Calculations on In₆Ni₂CuPd₃ [R3̄, #148] (using the Pd₃CuAu₂In₆ cell parameters) with DFT (LDA) yield a density of states within about 0.4 eV of the Fermi energy of 0.458 states/eV per atom.

With DFT (LDA), we obtain for Ga3AlSb4 [Amm2] a heat of formation of -0.1 eV/atom.

Calculations on Rh2Cu3Al3 [P-62m] with DFT (r2SCAN) yield a density of states within about 0.2 eV of the Fermi energy of 0.277 states/eV per atom.

With SCAN+rVV10, we obtain for Pt₃Rh [P4/mmm, #123] an average volume per atom of 14 A^3/atom.

With DFT (PBEsol), we obtain for Al₃CuNi₂Y₃ [P6̄2m, #189] a stiffness matrix element C33 of 135.0 GPa, a stiffness matrix element C44 of 67.97 GPa, a Poisson's ratio (Hill) of 0.299, a polycrystalline P-wave velocity of 5.388 km s⁻¹, a S-wave velocity of the polycrystalline material of 2.884 km s⁻¹ and a Debye temperature ΘD from the average sound velocity of 366.8 K.

Calculations on PdCo₄Pt [P2/m, #10] with PET-OMat-S (machine-learned potential) yield a lowest zone-centre optic mode frequency (negative when imaginary) of 86.49 cm^-1.

With DFT (PBEsol), we obtain for Na₂KP [Fm3̄m, #225] a directionally averaged hole effective mass (harmonic mean) of 0.304 m0, a G_VRH of 14.89 GPa, a modulus of elasticity (Hill average) of 37.28 GPa, a stiffness matrix element C11 of 41.56 GPa and a stiffness matrix element C12 of 16.72 GPa.

With MACE-MPA-0 (machine-learned potential), we obtain for SnV₂ [I4/mmm, #139] (under 9 GPa pressure) (remark: without LO-TO splitting) a highest-frequency Γ mode without LO–TO splitting of 265 cm^-1.